{"compound": "rhombohedral Rb4Np3PuS8", "space_group": "R-3m, #166", "method": "hybrid DFT (HSE06)", "computed bandgap [eV]": 1.8}
{"compound": "rhombohedral Sc4Pd2CuIn", "space_group": "R-3m, #166", "method": "DFT (r2SCAN)", "computed bandgap [eV]": 0.0}
{"compound": "orthorhombic KZnPuTe3", "space_group": "Cmcm, #63", "method": "hybrid DFT (HSE06)", "computed bandgap [eV]": 1.6}
{"compound": "monoclinic Ba5SnTe6", "space_group": "C2/m, #12", "method": "hybrid DFT (HSE06)", "computed bandgap [eV]": 2.3}
{"compound": "UO2Br2·3H2O", "space_group": "P21/c", "method": "hybrid DFT (HSE06)", "computed bandgap [eV]": 3.4}
{"compound": "monoclinic Sr2CaUP4", "space_group": "P2/m, #10", "method": "hybrid DFT (HSE06)", "computed bandgap [eV]": 0.5}
{"compound": "orthorhombic LaCu5Si3", "space_group": "Cmcm, #63", "method": "DFT (r2SCAN)", "computed bandgap [eV]": 0.0}
{"compound": "monoclinic K2AcPaTe4", "space_group": "P2/m, #10", "method": "hybrid DFT (HSE06)", "computed bandgap [eV]": 0.0}
{"compound": "triclinic NbS2ICl", "space_group": "P-1, #2", "method": "r2SCAN+rVV10", "computed bandgap [eV]": 1.6}
{"compound": "rhombohedral Sm2H4S", "space_group": "R-3m, #166", "method": "hybrid DFT (HSE06)", "remark": "4f levels left out", "computed bandgap [eV]": 1.9}
{"compound": "tetragonal K2PaNbO6", "space_group": "P4mm, #99", "method": "hybrid DFT (HSE06)", "computed bandgap [eV]": 4.3}
{"compound": "tetragonal Fe2Pu3N6", "space_group": "I4/mmm, #139", "method": "hybrid DFT (HSE06)", "computed bandgap [eV]": 0.0}
{"compound": "tetragonal LaRuAsF", "space_group": "P4/nmm, #129", "method": "DFT (r2SCAN)", "computed bandgap [eV]": 0.0}
{"compound": "rhombohedral AgSc(SeO4)2", "space_group": "R-3, #148", "method": "DFT (r2SCAN)", "computed bandgap [eV]": 3.3}
{"compound": "triclinic C13H15BrNO5Re", "space_group": "P-1, #2", "method": "r2SCAN+rVV10", "computed bandgap [eV]": 3.1}
{"compound": "Ca4HfN4", "space_group": "P-1", "method": "hybrid DFT (HSE06)", "computed bandgap [eV]": 2.1}